First-principles data

* tetragonal LiNb8O10 (space group I41/amd, no. 141): DFT (r2SCAN) compression modulus 172 GPa
* rhombohedral TmCuO2 (space group R-3m, no. 166): r2SCAN+U compression modulus 137 GPa